compound	symmetry	system	method	result
face-centered cubic platinum	-	-	r2SCAN, harmonic	upper bound over lower bound of the lowest forbidden phonon frequency range (DFT-r2SCAN, 1 if there is none) 1; r2SCAN rms vibrational amplitude of Pt per Cartesian direction at 0 K 0.02982 angstrom; platinum mean force constant ⟨F⟩ calculated with r2SCAN 176 N/m; r2SCAN rms vibrational amplitude of Pt per Cartesian direction at 298 K 0.075 angstrom
tetragonal AgCuZnSiSe4	I-4, No. 82	-	r2SCAN meta-GGA	volume per atom 23 Å³ per atom
orthorhombic LaFeSi2	Cmcm, No. 63	-	r2SCAN meta-GGA	formation energy from the elements -0.6 eV/atom
1T-platinum disulfide	-	-	a thermal average over PBEsol's bands (fitted to HSE06's, with spin-orbit coupling)	HSE06 conductivity effective mass of electrons 0.404 m_0
tetragonal RbNbO3 (rubidium niobate)	P4mm, No. 99	-	PBEsol, with HSE06's band energies	μ(m*_DOS/m0)^(3/2) for electrons 54 cm2/V·s; electron mobility μn parallel to c (tetragonal, trigonal or hexagonal symmetry) 0.0 cm2/V·s; CB valley factor 6.2
GaGeTe	R-3m	-	DD-RSH-CAM with spin-orbit coupling	theoretical VBM–CBM gap 1.0 eV
monoclinic Co3Al2B2(21-1) surface	P2/m, No. 10	-	r2SCAN meta-GGA	work function 4.8 eV
tetragonal Zr4NiSb	P4/mcc, No. 124	ISPIN = 1	r2SCAN meta-GGA	formation energy from the elements -0.4 eV/atom